Calculated properties

We ran r2SCAN meta-GGA on CoPd7Si2 (I4/mmm) and found that its density is 9.579 g/cm³, its mean distance to the nearest neighbour is 2.488 Å, its lattice constant a is 3.928 Å, its lattice constant c is 19.33 Å and its mean distance from the Pd site to its first shell of neighbours is 2.649 Å.
We ran r²SCAN+D3(BJ) on Zr2I5Br (Amm2) and found that its density is 4.932 g/cm³, its mean distance to the nearest neighbour is 2.832 Å, its lattice constant a is 6.532 Å, its lattice constant b is 12.79 Å, its lattice constant c is 7.230 Å and its mean distance from the Br site to its 2 nearest neighbours is 2.694 Å.